Calculated properties

When Pt replacing Al in 2H-aluminum nitride (charge 0, spin 3/2, about C3v symmetry, nucleus: N with 4 Al at 1.89 to 1.91 Å, 3.11 Å from the atom with the most spin) is calculated with DD-PBE0 on HSE06 geometries, the ¹⁴N isotropic hyperfine coupling constant is 2.00 MHz, the nitrogen-14 anisotropic hyperfine parameter (A∥ − a)/2 is 0.49 MHz, the CQ(¹⁴N) is 0.06 MHz and the local spin population from Voronoi analysis is 0.030 electrons.
We ran PBEsol on HSE06 geometries on the complex formed by Hf replacing Si and an O interstitial in β-silicon nitride [P6₃/m] (charge -1, spin 1/2, about C1 symmetry, nucleus: N with 2 Si at 1.70 to 1.78 Å and 1 Hf at 2.08 Å, 2.06 Å from the atom with the most spin) (remark: this charge is never the stable one) and found that its ¹⁴N isotropic hyperfine coupling constant is 10.4 MHz, its nitrogen-14 anisotropic hyperfine parameter (A∥ − a)/2 is 23.6 MHz, its CQ(¹⁴N) is 1.70 MHz and its local spin population from Voronoi analysis is 0.442 electrons.
We ran r2SCAN on HSE06 geometries on Pd replacing Ga in wurtzite gallium nitride (charge -1, spin 1, about Cs symmetry, nucleus: N with 3 Ga at 1.87 to 1.91 Å and 1 Pd at 2.15 Å, 2.15 Å from the atom with the most spin, mean of 2 alike) (remark: in a test radical the isotropic part was over 25% off the all-electron value) and found that its ¹⁴N isotropic hyperfine coupling constant is 6.42 MHz and its nitrogen-14 anisotropic hyperfine parameter (A∥ − a)/2 is 2.41 MHz.
We ran PBEsol on HSE06 geometries on Al on B's site next to Si on B's site in h-BN [P63/mmc] (at the measured lattice, charge 0, spin 1/2, about C1 symmetry, nucleus: N with 1 B at 1.41 Å, 1 Si at 1.68 Å and 1 Al at 1.75 Å, 1.68 Å from the atom with the most spin) and found that its ¹⁴N isotropic hyperfine coupling constant is 13.3 MHz, its nitrogen-14 anisotropic hyperfine parameter (A∥ − a)/2 is 4.79 MHz, its CQ(¹⁴N) is -2.00 MHz and its local spin population from Voronoi analysis is 0.090 electrons.